First-principles data

Formula  Functional  Result  measured
hexagonal WSe₂(0001)/rhombohedral RbLaO₂(0001) heterointerface  r²SCAN+rVV10 with HSE06 band edges  valence-band offset (WSe₂ minus RbLaO₂) -0.302 eV; conduction-band offset (WSe₂ minus RbLaO₂) -3.63 eV  -
tetragonal CaO₂(001)/cubic InP(110) heterointerface  r²SCAN+rVV10 with HSE06 band edges  valence-band offset (CaO₂ minus InP) -1.54 eV; conduction-band offset (CaO₂ minus InP) 2.19 eV  -
hexagonal InN(0001)B/monoclinic V₂O₅(001) heterointerface, coincidence cell 2  r²SCAN+rVV10 with HSE06 band edges  valence-band offset (InN minus V₂O₅) 2.08 eV; conduction-band offset (InN minus V₂O₅) -0.0700 eV  -
Pnma Na2S5(011) on I4/mmm Na2HgO2(001)  r²SCAN+rVV10 with HSE06 band edges  valence-band offset (Na₂S₅ minus Na₂HgO₂) -0.102 eV; conduction-band offset (Na₂S₅ minus Na₂HgO₂) -0.112 eV  -
R3m GeTe(11-20) on Fm-3m CaF2(111)  r²SCAN+rVV10 with HSE06 band edges  valence-band offset (GeTe minus CaF₂) 5.53 eV; conduction-band offset (GeTe minus CaF₂) -3.26 eV  -
ferroelectric orthorhombic HfO₂(110)/trigonal GeO₂(101̄1) heterointerface, coincidence cell 2  r²SCAN+rVV10 with HSE06 band edges  valence-band offset (HfO₂ minus GeO₂) 0.948 eV; conduction-band offset (HfO₂ minus GeO₂) 1.56 eV  -
R-3m MgCN2(01-12) on I-42d CuBSe2(103)  r²SCAN+rVV10 with HSE06 band edges  valence-band offset (MgCN₂ minus CuBSe₂) -1.56 eV; conduction-band offset (MgCN₂ minus CuBSe₂) 1.12 eV  -
cubic NaF(100)/cubic AlP(110) heterointerface  r²SCAN+rVV10 with HSE06 band edges  valence-band offset (NaF minus AlP) -4.83 eV; conduction-band offset (NaF minus AlP) 1.74 eV  -
Fm-3m NaCl(100) on I-42d MgGeP2(001), fit 2  r²SCAN+rVV10 with HSE06 band edges  valence-band offset (NaCl minus MgGeP₂) -3.69 eV; conduction-band offset (NaCl minus MgGeP₂) 0.909 eV  -
cubic CaS(100)/cubic BaTe(100) heterointerface  r²SCAN+rVV10 with HSE06 band edges  valence-band offset (CaS minus BaTe) -0.844 eV; conduction-band offset (CaS minus BaTe) 0.508 eV  -
monoclinic HfZrO₄(102̄) [ferroelectric hafnia (210)]/orthorhombic NaAlF₄(010) heterointerface  r²SCAN+rVV10 with HSE06 band edges  valence-band offset (HfZrO₄ minus NaAlF₄) 2.98 eV; conduction-band offset (HfZrO₄ minus NaAlF₄) -0.591 eV  -
cubic LiCl(100)/cubic pyrochlore Ca₂Ta₂O₇(100) heterointerface, coincidence cell 2  r²SCAN+rVV10 with HSE06 band edges  valence-band offset (LiCl minus Ca₂Ta₂O₇) -3.15 eV; conduction-band offset (LiCl minus Ca₂Ta₂O₇) 1.04 eV  -
trigonal SiO₂(101̄0)/hexagonal LiO(0001) heterointerface  r²SCAN+rVV10 with HSE06 band edges  valence-band offset (SiO₂ minus LiO) -2.15 eV; conduction-band offset (SiO₂ minus LiO) 1.35 eV  -
hexagonal GaS(0001)/rhombohedral Bi₂Se₃(0001) heterointerface  r²SCAN+rVV10 with HSE06 band edges  valence-band offset (GaS minus Bi₂Se₃) -0.282 eV; conduction-band offset (GaS minus Bi₂Se₃) 1.77 eV  -
cubic SrTiO₃(110)/cubic LaAlO₃(110) heterointerface  r²SCAN+rVV10 with HSE06 band edges  valence-band offset (SrTiO₃ minus LaAlO₃) 0.0297 eV; conduction-band offset (SrTiO₃ minus LaAlO₃) -1.50 eV  the interface of SrTiO3 with LaAlO3: valence band offset 0.35 eV (SrTiO3's edge is the higher, LaAlO3 film grown by molecular beam epitaxy on SrTiO3, core-level photoemission)
cuprite Cu₂O(111)/palmierite-type Ba₃V₂O₈(0001) heterointerface  r²SCAN+rVV10 with HSE06 band edges  valence-band offset (Cu₂O minus Ba₃V₂O₈) 2.91 eV; conduction-band offset (Cu₂O minus Ba₃V₂O₈) -0.476 eV  -
ferroelectric orthorhombic HfO₂(100)/orthorhombic GeAsSe(001) heterointerface  r²SCAN+rVV10 with HSE06 band edges  valence-band offset (HfO₂ minus GeAsSe) -1.85 eV; conduction-band offset (HfO₂ minus GeAsSe) 1.91 eV  -
Pm-3m KMgF3(110) on P63/mmc InGaO3(11-20)  r²SCAN+rVV10 with HSE06 band edges  valence-band offset (KMgF₃ minus InGaO₃) -2.24 eV; conduction-band offset (KMgF₃ minus InGaO₃) 4.26 eV  -
Fm-3m GeTe(100) on Immm Li2PdO2(001)  r²SCAN+rVV10 with HSE06 band edges  valence-band offset (GeTe minus Li₂PdO₂) 1.14 eV; conduction-band offset (GeTe minus Li₂PdO₂) -1.83 eV  -
trigonal MgBe₂N₂(0001)/tetragonal ZnP₂(001) heterointerface  r²SCAN+rVV10 with HSE06 band edges  valence-band offset (MgBe₂N₂ minus ZnP₂) -0.731 eV; conduction-band offset (MgBe₂N₂ minus ZnP₂) 2.57 eV  -
tetragonal InGaAs₂(100) [zincblende (110)]/cubic InAs(110) heterointerface  r²SCAN+rVV10 with HSE06 band edges  valence-band offset (InGaAs₂ minus InAs) 0.0614 eV; conduction-band offset (InGaAs₂ minus InAs) 0.330 eV  -
F-43m ZnTe(110) on Immm CsS(101)  r²SCAN+rVV10 with HSE06 band edges  valence-band offset (ZnTe minus CsS) -0.0618 eV; conduction-band offset (ZnTe minus CsS) -0.731 eV  -
cubic Li₂S(111)/trigonal Ac₂O₃(0001) heterointerface  r²SCAN+rVV10 with HSE06 band edges  valence-band offset (Li₂S minus Ac₂O₃) 0.237 eV; conduction-band offset (Li₂S minus Ac₂O₃) -0.319 eV  -
P213 RuSi(110) on P42/mnm SnO2(100)  r²SCAN+rVV10 with HSE06 band edges  valence-band offset (RuSi minus SnO₂) 3.02 eV; conduction-band offset (RuSi minus SnO₂) 0.864 eV  -